First-principles data

According to HSE06@PBE, the (010) surface of Ga3AlP2As2 (space group Cm) (9.8 Å film) has a calculated band-gap energy of 1.47 eV.

At the HSE06@PBE level, alpha-LiSiNO shows a calculated band-gap energy of 7.06 eV.